co-substituted Mg/Hf pair on two Ga sites at the 180° ferroelectric domain wall parallel to (21-30) in wurtzite GaN, IDB* with kinks 2.5 u.c. apart, migration step = shift of the existing kinks, q = 0, r1 = (0.333, 0.667, 0), r2 = (-0.667, -0.333, 0) (fractional, nonpolar parent cell), A_wall = 87 Å² per defect / r2SCAN on r2SCAN+rVV10 geometries (remark: not checked against measurements) / defect–wall interaction energy, with attraction counted as positive 0.128 eV / absolute energy difference between the two domains 0.000 eV
lanthanum substituted on the hafnium site at the 180° domain wall on (010) in ferroelectric Pca2_1 HfO2, tetragonal pattern preserved, polar layers aligned, ε = +1% biaxial ⊥ polar axis, q = -1, site (0, 0, 0) in the non-polar parent cell, 53 Å² of wall per defect / LDA on r2SCAN+rVV10 geometries (remark: not checked against measurements; uncorrected for its images' field, which can attract the wall) / defect–wall interaction energy, with attraction counted as positive 0.271 eV / absolute energy difference between the two domains 0.000 eV
tetragonal BaTiO3 with Sc replacing Ti at the 180° domain wall on (100), epitaxially strained to SrTiO3 (a and b fixed), charge state q = -1, defect at fractional coordinates (0.5, 0.5, 0.5) of the non-polar parent cell, one defect per 65 Å² of wall / PBEsol on r2SCAN+rVV10 geometries (remark: not checked against measurements; uncorrected for its images' field, which can attract the wall) / defect–wall interaction energy, with attraction counted as positive 0.030 eV / absolute energy difference between the two domains 0.001 eV
Mg substituting for Ti with an associated O vacancy at the (100) 180° domain wall in the tetragonal phase of BaTiO3, defect in charge state 0 at (0.5, 0.5, 0.5) and (0.5, 0.5, 0) of the paraelectric reference cell, a and b held at the SrTiO3 values, areal density one per 65 Å² of wall / PBEsol on r2SCAN+rVV10 geometries (remark: not checked against measurements; the defect partly reverses its neighbours) / defect–wall interaction energy, with attraction counted as positive 0.025 eV / absolute energy difference between the two domains 0.037 eV
Cd on the Zn site at the 180° domain boundary on the (21-30) plane in wurtzite ZnO, kinked IDB*, kink spacing 2½ cells, migrating by kink motion, charge state 0, one defect per 89 Å² of wall / r2SCAN on r2SCAN+rVV10 geometries (remark: not checked against measurements) / defect–wall interaction energy, with attraction counted as positive 0.030 eV / absolute energy difference between the two domains 0.000 eV
Hf_Ti at the 90° head-to-tail (101) DW in tetragonal PbTiO3, charge: 0, defect position (nonpolar parent cell): (0.5, 0.5, 0.5), domain-wall area per defect: 89 Å² / HSE06 on r2SCAN+rVV10 geometries (remark: not checked against measurements) / defect–wall interaction energy, with attraction counted as positive 0.163 eV / absolute energy difference between the two domains 0.003 eV
Sr in place of Hf at the head-to-tail 90° domain wall on (011) in polar orthorhombic (Pca21) HfO2, a twin that exchanges b and c, by the operation (a,c,b), charge -2, defect at (0, 0, 0) of the non-polar parent's cell, one defect per 74 Å² of wall / PBEsol on r2SCAN+rVV10 geometries (remark: not checked against measurements; the periodic cell distorts the wall's potential step; the wall slides freely from some places; the wall is held partway through a step, so it depends on the defects' spacing; uncorrected for its images' field, which can attract the wall) / defect–wall interaction energy, with attraction counted as positive 0.165 eV